{"compound": "WAs", "space_group": "P63mc", "method": "PBE", "density of states within about 0.2 eV of the Fermi energy [states/eV per atom]": 0.961}
{"compound": "PbGe3", "space_group": "P-4m2", "method": "r2SCAN+rVV10", "density of states within about 0.2 eV of the Fermi energy [states/eV per atom]": 0.077, "Hill shear modulus [GPa]": 31.56, "polycrystalline Young's modulus (Hill) [GPa]": 79.53, "C11 [GPa]": 101.2, "C12 [GPa]": 26.05, "C13 [GPa]": 38.92}
{"compound": "Al2PAs", "space_group": "R3m", "method": "SevenNet-0+D3(BJ) (machine-learned potential)", "incompressibility [GPa]": 87}
{"compound": "vanadium pentoxide (V2O5)", "space_group": "I4/mmm", "system": "in the Ta2O5 lattice", "method": "r2SCAN", "density of states within about 0.2 eV of the Fermi energy [states/eV per atom]": 0.359}
{"compound": "ZrHfO4", "space_group": "P-4m2", "system": "external pressure of 9 GPa", "method": "PBE", "remark": "without LO-TO splitting", "highest-frequency Γ mode without LO–TO splitting [cm^-1]": 670}
{"compound": "β-silicon nitride", "system": "-2.4% (0001) biaxial strain, out-of-plane dimension fixed", "method": "PBEsol", "mean nearest-neighbour distance [Å]": 1.706, "shortest N–X distance (X in the first shell) [Å]": 1.701, "longest N bond length in the first coordination shell [Å]": 1.719}
{"compound": "HfZrTiSiO8", "space_group": "P2", "method": "r2SCAN", "remark": "doubtful", "harmonic average of the effective mass of holes over crystal directions [m₀]": 2.770}
{"compound": "In2Ga3AlN6", "space_group": "P3m1", "method": "PBEsol", "C13 [GPa]": 88.91, "C33 [GPa]": 352.7, "C44 [GPa]": 66.05, "Poisson's ratio (Voigt–Reuss–Hill average)": 0.292, "empirical Vickers hardness estimate [GPa]": 12.10, "longitudinal wave speed cL in a polycrystal [km/s]": 6.709}
{"compound": "zinc-blende SnGe", "method": "MACE-MPA-0 (machine-learned potential)", "incompressibility [GPa]": 52}
{"compound": "MgSiN2", "space_group": "P3m1", "system": "at 12 GPa", "method": "PBEsol", "remark": "doubtful", "harmonic average of the effective mass of holes over crystal directions [m₀]": 0.993}
{"compound": "L10 CoPd", "system": "+2% (001) biaxial strain, out-of-plane dimension fixed", "method": "PBEsol", "magnetic moment per atom [μB per atom]": 1.14, "experimental value": "unstrained CoPd (Fm-3m): saturation moment per atom 1.16 μB (extrapolated to 0 K and infinite field, magnetic induction)"}
{"compound": "Pd2RuPtSi8", "space_group": "Pmm2", "method": "r2SCAN", "E_f [eV/atom]": -0.31}
{"compound": "MgFBr", "space_group": "P63/mmc", "method": "LAK", "calculated Eg [eV]": 4.64}
{"compound": "CaHfAs2", "space_group": "R-3m", "method": "MACE-MPA-0 (machine-learned potential)", "E_f [eV/atom]": -1.14}
{"compound": "HfPtS4", "space_group": "P2/m", "system": "-3% uniaxial strain along [001]", "method": "PBE+D3(BJ)", "calculated Eg [eV]": 0.56}
{"compound": "In2AlGaO6", "space_group": "R3", "system": "external pressure of 3 GPa", "method": "PBEsol", "mean atomic volume [Å^3/atom]": 10.5}